Computed values

Within DFT-r2SCAN, a dilute solid solution of silicon in WRu7 (P-6m2, hexagonal) (remark: it replaces Ru) is found to have an enthalpy of dissolution per solute atom at saturation of 0.76 eV and a misfit volume ΔV of -0.9 Å³ per solute atom.